r2SCAN+D3(BJ)-ATM run on monoclinic Pd₃AuCu₂Sn₈ (space group Pm) (remark: doubtful: it includes the strain energy of another functional's geometry) finished: formation energy referenced to the R3̄m phases of Pd₂CuSn₄ and Au₂CuSn₄ = -1.593 meV per atom